First-principles data

Task: estimate the r2SCAN+rVV10 result for the reaction O-W(NtBu)2(NMe2)* + H2 → O-WH(NtBu)2* + HNMe2 (co-reactant's ligand exchange; following O-H* + W(NtBu)2(NMe2)2 → O-W(NtBu)2(NMe2)* + HNMe2; the grafted W is bonded to one O of the surface) on α-cristobalite SiO2(101) with a single-silanol surface concentration of 4.9 × 10¹⁴ cm⁻² (1.63 nm² cell).
Answer: highest occupied level of the slab (before the step, relative to vacuum) -5.58 eV, lowest unoccupied level of the slab (before the step, relative to vacuum) -1.39 eV and change in the cell's outward dipole (at the transition state, from the surface before the step) 0.10 e Å